Calculated properties

At the r2SCAN+rVV10 shifted to the HSE06 gap level, monoclinic Bi₃SbS₆ (P2₁/m, monoclinic) shows a calculated onset above band gap of 0.21 eV, an onset of direct absorption at 10 per μm of 2.31 eV, a direct absorption at 589 nm of 4.4 per μm and an efficiency of an ideal solar cell 0.5 μm thick by direct absorption of 24.8 %.
At the HSE06 level, orthorhombic Ga₂IrO₆ (Pnnm, orthorhombic) shows a calculated least direct gap of 0.65 eV.
At the r2SCAN+rVV10 level, triclinic PbHCl₃ (P1̄, triclinic) shows a calculated least direct gap of 4.40 eV and a calculated band gap with spin-orbit coupling of 3.50 eV.
According to r2SCAN+U, orthorhombic NiRhO₄ (Cmmm, orthorhombic) has a unscreened plasma energy of free electrons of 3.02 eV, a least unscreened plasma energy over polarisations of 2.07 eV, a lowest plasmon of 9.85 eV, a plasmonic quality −ε1/ε2 at 633 nm of 0.42, a sunlight absorbed by an opaque piece of 53 % and a daylight through a 10 nm film of 52 %.